Computed values

Calculations on the reaction Hf(NMe2)4 → HfC8H24N4(H)* (in which the surface's O-H bond parts, with what it took from the surface in brackets; Hf(NMe2)4 = tetrakis(dimethylamido)hafnium) at a full inhibitor layer of phenylphosphonic acid (bound by PhPO3H2 + OH* → PC6H5O3* + H* + H2O; 3.3 per nm²), less one molecule per cell, on a-HfO2 slab with 6.7 surface OH per nm² (supercell area of 1.19 nm²) with HSE06-D3(BJ)//r2SCAN+rVV10 (remark: not checked against measurements; one patch of a glass that a learned potential made; the top may be a constrained point on the way into the layer) yield a ΔE‡ relative to the separated reactants of -0.66 eV. With optB88-vdW//r2SCAN+rVV10, we obtain for the reaction HfCp(NMe2)3 → Hf(C5H5)(NMe2)2* + NMe2* (HfCp(NMe2)3 = (cyclopentadienyl)tris(dimethylamido)hafnium) at a full inhibitor layer of butanethiol (bound by BuSH → C4H9S* + ½ H2; 6.1 per nm²), less one molecule per cell, on bare (110) face of tungsten (supercell area of 1.48 nm²) (remark: not checked against measurements; from a constrained structure, not a true saddle; the reference layer relaxed to a lower form) a ΔE‡ relative to the separated reactants of 5.20 eV, an Ea from the adsorbed state of 6.04 eV and an inhibitor-induced shift in transition-state energy (inhibited minus uninhibited surface, each at its best site) of 7.43 eV. With rev-vdW-DF2//r2SCAN+rVV10, we obtain for the reaction Ru(EtCp)2 → C14H17Ru* + H* (by C-H scission; Ru(EtCp)2 = bis(ethylcyclopentadienyl)ruthenium) at a full inhibitor layer of pinacolborane (bound by HBpin → BC6H12O2* + ½ H2; 2.5 per nm²) on bare Ru(0001) (1.57 nm² cell) (remark: not checked against measurements) a ΔE‡ relative to the separated reactants of 1.51 eV, an Ea from the adsorbed state of 2.07 eV, an inhibitor-induced shift in transition-state energy (inhibited minus uninhibited surface, each at its best site) of 3.35 eV and a reaction energy to the adsorbed products, relative to the separated reactants of 0.84 eV. Calculations on the reaction O-H* + MoOCl4 → O-MoOCl3* + HCl on Si0.5Ge0.5(100), with OH on each dimer's Si and H on its Ge, on alternate sides of the row (1.22 nm² cell) with r2SCAN+rVV10 (remark: this method missed its lab check on barriers; one random arrangement of the alloy) yield a ΔE‡ relative to the separated reactants of -1.03 eV. Calculations on the reaction O-H* + Ru(EtCp)2 → O-Ru(EtCp)* + EtCpH (Ru(EtCp)2 = bis(ethylcyclopentadienyl)ruthenium) at a full inhibitor layer of (tert-butyl)(dimethylamino)dimethylsilane (bound by SiMe2(tBu)(NMe2) + H* → SiC6H15* + C2H7N; 2.1 per nm²), less one molecule per cell, on a-SiO2 slab with 4.1 surface OH per nm² (supercell area of 1.45 nm²) with optB88-vdW//r2SCAN+rVV10 (remark: not checked against measurements; a higher saddle may lie on the way; an unconfirmed saddle; one patch of a glass that a learned potential made; the slab has a lower form) yield a ΔE‡ relative to the separated reactants of 1.08 eV and an Ea from the adsorbed state of 2.33 eV. With RPBE//r2SCAN+rVV10, we obtain for the reaction Ru(tmm)(CO)3 → Ru(tmm)(CO)2* + CO* (Ru(tmm)(CO)3 = tricarbonyl(trimethylenemethane)ruthenium) on bare Cu(110) (1.08 nm² cell) (remark: r2SCAN+rVV10 missed its lab check on barriers; a higher saddle may lie on the way) a ΔE‡ relative to the separated reactants of 0.80 eV. Calculations on the reaction O-[C3H9Si]* + HfCl4 → O-HfCl3* + [C3H9Si]Cl at a full inhibitor layer of (dimethylamino)trimethylsilane (bound by SiMe3(NMe2) + H* → SiC3H9* + C2H7N; 2.3 per nm²), less one molecule per cell, on hydroxylated rutile SnO2(110) carrying 4.7 terminal OH per nm² and 4.7 bridging OH per nm² (supercell area of 1.29 nm²) with r2SCAN+rVV10 (remark: not checked against measurements; from a constrained structure, not a true saddle; sensitive to the slab's thickness) yield a ΔE‡ relative to the separated reactants of 0.64 eV and an Ea from the adsorbed state of 2.50 eV. With rev-vdW-DF2//r2SCAN+rVV10, we obtain for the reaction [C4H9S]* + Ru(EtCp)2 → EtCp* + [C4H9S]Ru(EtCp) (Ru(EtCp)2 = bis(ethylcyclopentadienyl)ruthenium) at a full inhibitor layer of butanethiol (bound by BuSH → C4H9S* + H*; 4.4 per nm²), less one molecule per cell, on bare NiSi(010), in the setting Pnma, whose b is the shortest axis (1.13 nm² cell) (remark: not checked against measurements; from a constrained structure, not a true saddle; the reference layer relaxed to a lower form; the slab has a lower form) a ΔE‡ relative to the separated reactants of 2.96 eV and an Ea from the adsorbed state of 3.54 eV. Calculations on the reaction Ru(chd)(CO)3 → C9H7O3Ru* + H* (by C-H scission, on the surface's metal atoms; Ru(chd)(CO)3 = tricarbonyl(1,3-cyclohexadiene)ruthenium) at a full inhibitor layer of aniline (bound by aniline → C6H6N* + ½ H2; 4.5 per nm²), less one molecule per cell, on TiN(100) (clean surface) (supercell area of 1.78 nm²) with optB88-vdW//r2SCAN+rVV10 (remark: not checked against measurements; from a constrained structure, not a true saddle) yield a ΔE‡ relative to the separated reactants of 1.61 eV, an Ea from the adsorbed state of 2.37 eV and an inhibitor-induced shift in transition-state energy (inhibited minus uninhibited surface, each at its best site) of 1.77 eV. Calculations on the reaction MoCl5 → MoCl4* + Cl* at a full inhibitor layer of butanethiol (bound by BuSH + OH* → C4H9S* + H2O; 3.8 per nm²), less one molecule per cell, on disordered RuO2 adlayer on Ru(0001) with surface OH coverage of 3.8 per nm² (model of native RuOx on Ru) (supercell area of 1.57 nm²) with rev-vdW-DF2//r2SCAN+rVV10 (remark: not checked against measurements; from a constrained structure, not a true saddle; its electronic state is in doubt; one patch of a glass that a learned potential made; the reference layer relaxed to a lower form; the top may be a constrained point on the way into the layer) yield a ΔE‡ relative to the separated reactants of -0.69 eV and an inhibitor-induced shift in transition-state energy (inhibited minus uninhibited surface, each at its best site) of 1.06 eV. Calculations on the reaction [C6H5N]H* + MoO2Cl2 → [C6H5N]MoOCl2(OH)* at a full inhibitor layer of aniline (bound by aniline → C6H6N* + H*; 3.6 per nm²) on bare CoSi2(111), ending in a Si-Co-Si trilayer (1.10 nm² cell) with r2SCAN+rVV10 (remark: not checked against measurements; an unconfirmed saddle) yield a ΔE‡ relative to the separated reactants of 0.46 eV and an Ea from the adsorbed state of 1.07 eV. Calculations on the reaction C6H9* + H2 → hexyne + H* at a full inhibitor layer of 3-hexyne (bound by hexyne → C6H9* + ½ H2; 3.4 per nm²) on bare (0001) face of cobalt (supercell area of 1.47 nm²) with optB88-vdW//r2SCAN+rVV10 (remark: r2SCAN+rVV10 missed its lab check on layers' densities and losses; a higher saddle may lie on the way; a lower path may exist) yield a ΔE‡ relative to the separated reactants of -0.16 eV and a largest Ea from a path minimum of 0.29 eV.